Computed values

Calculations on a W-on-Mo substitution (WMo) in β-MoGe<sub>2</sub> in I4/mmm (+1% biaxial strain in the (001) plane, 1/9 doping) with PBE yield a density of states within about 0.4 eV of the Fermi level of 0.243 states/eV per atom.
With r2SCAN, we obtain for a Ga-on-In substitution (GaIn) (6-fold site) in In<sub>2</sub>Ni<sub>3</sub>S<sub>2</sub> shandite (site fraction 1/8) a density of states within about 0.4 eV of the Fermi level of 0.425 states/eV per atom.
With r2SCAN+D3(BJ), we obtain for CdGeAs2 in Amm2 (remark: doubtful: the average over energy may be far from the value at the Fermi level itself, and can even change the other way) a density of states within about 0.4 eV of the Fermi level of 0.260 states/eV per atom.
With PBEsol+D3(BJ), we obtain for a neutral Si vacancy (VSi) (site 3 of 5) in Si<sub>5</sub>C<sub>3</sub> in Pm (simulation box of 32 atoms) a density of states within about 0.4 eV of the Fermi level of 0.114 states/eV per atom.
Calculations on an As-on-Si substitution (As<sub>Si</sub>) in VSi<sub>2</sub> in P3<sub>1</sub>12 (site fraction 1/18) with LDA yield a density of states within about 0.4 eV of the Fermi level of 0.468 states/eV per atom.
Calculations on a neutral Ta vacancy (site 2 of 2) in Ta2WMoP4 in Amm2 (24-atom cell) with PW91 yield a density of states within about 0.4 eV of the Fermi level of 0.373 states/eV per atom.
With PBE, we obtain for a Mg-on-In substitution (MgIn) (next to 1 P and 3 Sb) in In<sub>3</sub>PSb<sub>2</sub> in P3m1 (site fraction 1/12) a density of states within about 0.4 eV of the Fermi level of 0.159 states/eV per atom.
With LDA, we obtain for a P-on-As substitution (PAs) (site 1 of 2) in TiP-type ZrAs in P6<sub>3</sub>/mmc (with 6.25% phosphorus) a density of states within about 0.4 eV of the Fermi level of 0.313 states/eV per atom.